DFT results

Crystal; Symmetry; Method; Formation enthalpy [eV per atom]
cubic HfTaCo₄; F-43m, no. 216; r2SCAN; -0.15
rhombohedral LiHoSe₂; R-3m, no. 166; r²SCAN+rVV10; -1.96